At the RPBE//rev-vdW-DF2 level, the reaction CH3OH* → CH3O* + H* on Ir(211) precovered with 1.6 (EtCp) per nm² (1.82 nm² cell) (remark: any barrier to entering the layer is left out) shows a TS energy vs. gas-phase reactant of 0.37 eV.